Task: estimate the r²SCAN+SOC result for the (100) surface of Hf8C2N3 [C2/m] (10.5 Å film).
Answer: density of states within about 0.2 eV of the Fermi level 0.539 states/eV per atom

Task: estimate the HSE06 result for the (100) WSi2C3 surface [I-4m2, No. 119] (7.8 Å thick).
Answer: density of states within about 0.2 eV of the Fermi level 0.115 states/eV per atom

Q: What does r²SCAN give for the (001) ordered CaIrGa0.5Al0.5 surface [C2/c, No. 15] (6.2 Å thick)?
A: The density of states within about 0.2 eV of the Fermi level is 0.480 states/eV per atom.

Q: What does r²SCAN+D3(BJ) give for Ta2CrS5Se [Cm, No. 8]?
A: The density of states within about 0.2 eV of the Fermi level is 0.357 states/eV per atom, the spin polarisation near the Fermi level is -100 % and the largest spin moment on one atom is 2.256 μB.

Task: estimate the vdW-DF-cx result for a (11-20) film of NiSnBi (ca. 8 Å thick, in the ordered crystal's own setting) (remark: doubtful).
Answer: density of states within about 0.2 eV of the Fermi level 0.465 states/eV per atom

Q: What does r²SCAN+D3(BJ)-ATM give for the (110) NbRuCu surface [I4mm, No. 107] (4.6 Å thick)?
A: The density of states within about 0.2 eV of the Fermi level is 0.889 states/eV per atom.

Q: What does HISS+SOC give for the (100) surface of HfTaGe [P4/nmm] (9.5 Å film)?
A: The density of states within about 0.2 eV of the Fermi level is 0.589 states/eV per atom.

Task: estimate the optB88-vdW result for the (001) TiTaO4 surface [P2/c, No. 13] (7.5 Å thick).
Answer: density of states within about 0.2 eV of the Fermi level 0.523 states/eV per atom, spin polarisation near the Fermi level 71.40 % and largest spin moment on one atom 0.814 μB

Q: What does HSE06 give for AuCuSi [F-43m]?
A: The density of states within about 0.2 eV of the Fermi level is 0.301 states/eV per atom and the mean Fermi velocity is 13.40 10⁵ m/s.

Q: What does r²SCAN give for the (100) Ni4Zn3Ge surface [I4/mmm, No. 139] (5.7 Å thick)?
A: The density of states within about 0.2 eV of the Fermi level is 0.527 states/eV per atom.

Q: What does r²SCAN give for the (110) CaPtZn3 surface [Cmcm, No. 63] (5.1 Å thick) (remark: doubtful)?
A: The density of states within about 0.2 eV of the Fermi level is 0.408 states/eV per atom.

Q: What does LDA give for a (001) film of Fe4Zn3 (thickness ≈ 10 Å, indexed as {100} in the underlying cubic cell)?
A: The density of states within about 0.2 eV of the Fermi level is 0.994 states/eV per atom, the spin polarisation near the Fermi level is 22.52 % and the largest spin moment on one atom is 1.890 μB.